Calculated properties

Q: What does r2SCAN+rVV10//rev-vdW-DF2 give for AlH(CH3)2 adsorbed on Al-terminated γ-TiAl(110) precovered with 3.7 CH3CH(CH3)O per nm² (1.37 nm² cell) (remark: the same calculation in rev-vdW-DF2 missed its lab check on clean surfaces; an adsorbed state may be short-lived; the search may have missed a lower arrangement of the layer; the slab's lower magnetic state isn't used)?
A: The Ead (negative = bound) is -1.61 eV.